[HSE06 on r2SCAN geometries] aluminium nitride (AlN) (P6_3mc), ordered alloy with boron at a site fraction x = 1/2 on the aluminum sublattice, wurtzite-type, uncharged AlBN2 cell in space group P3m1 with full (0001) monolayers of B, [0001] tensile loading with all other stresses relaxed to zero (remark: not checked against measurements; earlier instabilities weren't tested): theoretical tensile strength (estimated at the strain of the r2SCAN stress peak) = 58.7 GPa
[RPBE] gallium(III) arsenide (GaAs) (F-43m), stretched along [211], otherwise unconstrained (remark: the same calculation in r2SCAN missed its lab check): ideal tensile strength σ_ideal at the first Cauchy stress maximum = 9.91 GPa
[GGA-PBEsol] Re substituting for Mo at the Σ5 (310)[001] symmetric tilt grain boundary in bcc Mo, GB coverage: 1 Re/(0.31 nm²), loading: tension along the GB normal, T: 0 K, lateral lattice: fixed, bicrystal: 52 sites, min. width: 5.2 Å, GB spacing: 13 Å (remark: not checked against measurements; usually a few % past an instability): ideal strength in tension, taken as the highest normal stress = 29.4 GPa
[GGA-PBEsol] interstitially B-doped Σ9 (114)[1-10] symmetric tilt GB of bcc W, GB coverage: 1 B/(0.21 nm²), loading: tension along the GB normal, T: 0 K, lateral lattice: fixed, bicrystal: 34 sites, min. width: 4.5 Å, GB spacing: 13 Å (remark: not checked against measurements; usually a few % past an instability): ideal strength in tension, taken as the highest normal stress = 47.3 GPa
[r2SCAN meta-GGA] elemental silicon (Si) (Fd-3m), ordered alloy with tin at a site fraction x = 1/8 on the silicon sublattice, Si7Sn (P-43m), uncharged cell, stretched in the [111] direction with all other strains free to relax (remark: not checked against measurements; earlier instabilities weren't tested): ideal tensile strength σ_ideal at the first Cauchy stress maximum = 18.2 GPa, engineering strain at the peak of the tensile stress–strain curve = 17.5 %, relative change in theoretical tensile strength σth vs. the pure host = -14.7 %